First-principles data

r2SCAN predicts that cubic zinc-blende GaN with 4.17% of the cations substituted by Y (zero stress, one Ga₄₆Y₂N₄₈ special quasirandom structure (SQS)) (remark: not checked against measurements) has an energy difference from the wurtzite phase, E − E_wurtzite of 20.6 meV per formula unit. r²SCAN+rVV10 predicts that the removal of one surface atom as CuCl2(g) on Cu(100) + 3.9 Cl/nm² (adsorbed on the bare surface) (simulation cell with a 1.01 nm² cross-section parallel to the surface) (remark: not checked against measurements; an upper bound) has a ΔE_removal at the most favorable site found, with any ligands drawn from the surface of 5.21 eV. r²SCAN+rVV10 gives the reaction Hf(NMe2)4 → C8H23HfN4* + H* (by C-H scission; Hf(NMe2)4 = tetrakis(dimethylamido)hafnium) at a full inhibitor layer of aniline (bound by aniline → aniline*; 1.8 per nm²), less one molecule per cell, on pristine Pt(111) (cell footprint 1.67 nm²) (remark: not checked against measurements) a transition-state energy referenced to the reactants at infinite separation of -1.73 eV, a surface reaction barrier starting from the adsorbed state of 1.00 eV, a transition-state destabilization by the inhibitor (positive if raised), inhibited minus uninhibited surface at their respective best sites of 1.80 eV and an energy change of reaction from isolated reactants to adsorbed products of -2.27 eV. r²SCAN+rVV10 gives the band of the O-H stretch of OH bonded to three Zn (3 modes per cell) at the reacting site before the step O-H* + MoO2Cl2 → O-MoO2Cl* + HCl on hydroxylated wurtzite ZnO(0001), with 5.6 bridging OH per nm² (1.1 nm² cell) (remark: the slab has an unscreened polarization field) a mean bond distance of the stretching bonds of 0.961 angstrom and an axial component of the bond's Cartesian interatomic force constant of 50.1 eV/Å². PBE0-D3(BJ) gives the gas-phase reaction Cu(dmae) → Cu + dmae (dmae: 2-dimethylaminoethoxo) a reactant Cu-O distance to the leaving group of 1.864 angstrom, a reactant Cu-N distance to the leaving group of 2.062 angstrom, a cumulative Wiberg-Mayer bond order of the leaving ligand to the remaining fragment of 0.68, an atoms-in-molecules (AIM) charge on the leaving ligand in the reactant of -0.57 e and an electronic dissociation energy to frozen fragments of 305 kJ/mol. PBEsol gives Hf₀.₅Zr₀.₅O₂ (polar orthorhombic, No. 29) doped with Ge and Ti on 3.12% and 3.12% of the cation sites respectively (zero stress, one Hf₁₅Zr₁₅GeTiO₆₄ special quasirandom structure (SQS)) (remark: not checked against measurements) a direction-averaged optical permittivity of 5.38. LAK + Boltzmann transport with a constant relaxation time gives the K-Hg compound K₂Hg₇ (#164) (r²SCAN geometry) (remark: the same calculation in r2SCAN missed its lab check on Hall coefficients for a constant mean free path) an ordinary Hall coefficient for B ∥ a and ω_cτ ≪ 1 at 295 K (R_H < 0 for electrons) of -3.05 ×10⁻¹⁰ m³/C, an ordinary part of the weak-field Hall coefficient at 295 K for H//c (R_H < 0 if electron-like) of 4.70 ×10⁻¹⁰ m³/C and an orientationally averaged weak-field ordinary Hall coefficient at 295 K of -0.467 ×10⁻¹⁰ m³/C. PBE0-D3(BJ)//ωB97X-D3(BJ) predicts that the gas-phase dissociative ionization e⁻ + InMe2(CH2SiMe3) → InMe(CH2SiMe3) + CH3⁺ + 2 e⁻ (remark: not checked against measurements) has a thermochemical threshold at 0 K of 12.58 eV. B2GP-PLYP-D3(BJ)//ωB97X-D3(BJ) gives the gas-phase dissociative electron attachment e⁻ + SiHFBrI → SiHBrI + F⁻ (remark: not checked against measurements) a thermochemical threshold at 0 K of 2.98 eV. harmonic transition-state theory on optB88-vdW//rev-vdW-DF2 gives SiHBr₂* → SiBr₂* + H* on the Si-terminated tetragonal WSi₂(112) surface (remark: the same calculation in rev-vdW-DF2 missed its lab check on barriers) a log10(k_f/s⁻¹) at 200 °C of 6.8, a log10(k_f/s⁻¹) at 300 °C of 7.7, a log10(k_f/s⁻¹) at 400 °C of 8.4 and a log10 of the reverse rate coefficient in s⁻¹ per surface site at 300 °C, for unit coverages of the reacting species of 5.2. r²SCAN+rVV10 predicts that the etch step (*Si)3CH + HCl(g) → (*Si)2CH2 + *SiCl (HCl breaking the C-Si back bond) on H-covered 4H-SiC(0001̄) with one adatom bound to each topmost C (computational cell spanning 0.98 nm² in the surface plane) (remark: on the hexagonally stacked one of this polytype's two terraces) has an E_HOMO (slab, before reaction, vs. vacuum) of -4.09 eV and an E_LUMO − E_vac of the slab before reaction of -1.16 eV. r2SCAN predicts that the C_O–S_O center in m-hafnia (charge +4, at a 3-fold site of O, C1 symmetry, local vibrational mode: the 3rd highest of 3) (remark: may lie within the host's longitudinal optical band) has a modal KE fraction (O neighbour, 1.30 Å from defect C) of 0.42, a modal KE fraction (O neighbour, 1.34 Å from defect C) of 0.41 and a KE(defect C)/KE(mode) of 0.11.